Calculated properties

* gaseous BBr3(py), name: tribromo(pyridine)boron: ωB97X-D3(BJ) length of the shortest bond between central B and ligand Br 1.987 Å, maximum centre-to-ligand B–Br distance 1.997 Å, B–N separation 1.612 Å, min ∠Br-B-Br 111 deg, maximum bond angle θ(Br-B-Br) 112 deg, narrowest Br–B–N angle 106 deg